{"compound": "Ra2TiTcO6", "space_group": "Amm2", "method": "r²SCAN+U", "density ρ [g/cc]": 8.45, "formation energy with respect to competing phases [meV atom⁻¹]": 20}
{"compound": "Ca2SiB7", "space_group": "Pmc2_1", "method": "DFT (r2SCAN)", "G-modulus [GPa]": 102, "modulus of elasticity [GPa]": 245}
{"compound": "VF4", "space_group": "P21/c", "system": "start: r²SCAN", "method": "G0W0@r²SCAN", "r2SCAN+G0W0 band gap [eV]": 3.96, "smallest direct QP gap between same-spin bands from single-shot GW on r2SCAN [eV]": 3.99, "exchange splitting of the conduction band minimum from G0W0 on top of r2SCAN [eV]": 0.00, "valence band edge spin splitting (G0W0 on r2SCAN) [eV]": 0.00}
{"compound": "CaCrF6", "space_group": "R-3", "method": "G0W0@HSE06", "minimum spin-conserving direct band gap (HSE06+G0W0) [eV]": 4.95, "CBM spin splitting ΔE_CBM (G₀W₀/HSE06) [eV]": 1.31, "bandgap from single-shot GW on top of HSE06 [eV]": 4.82, "energy separation between spin-up and spin-down valence band maxima from one-shot GW on HSE06 [eV]": 1.76}
{"compound": "TiClF3", "space_group": "C2/m", "method": "r²SCAN+rVV10", "G-modulus [GPa]": 19, "modulus of elasticity [GPa]": 47}
{"compound": "K2SnF6", "space_group": "Fm-3m", "method": "PBE0", "net magnetic moment μ [μ_B/atom]": 0.00}
{"compound": "double perovskite La2CoFeO6", "space_group": "P2_1/c", "method": "DFT (r2SCAN)", "formation energy with respect to competing phases [meV atom⁻¹]": 13, "atomisation energy per atom [eV atom⁻¹]": 6.11}
{"compound": "Bi2Th3Te5", "space_group": "I-43m", "method": "r²SCAN+rVV10", "V/N [Å³/atom]": 33.4}
{"compound": "RbXeBr3", "space_group": "P213", "method": "r²SCAN+rVV10", "calculated minimum direct energy gap [eV]": 2.60}
{"compound": "Ni2SeS", "space_group": "P-6m2", "method": "DFT (r2SCAN)", "density ρ [g/cc]": 6.28, "formation energy with respect to competing phases [meV atom⁻¹]": 16, "atomisation energy per atom [eV atom⁻¹]": 4.10}
{"compound": "ordered RaZr0.5Ti0.5O3", "space_group": "Pmm2", "method": "r²SCANh", "net magnetic moment μ [μ_B/atom]": 0.00}
{"compound": "Na2IrO4", "space_group": "P-1", "method": "DFT (r2SCAN)", "V/N [Å³/atom]": 13.4}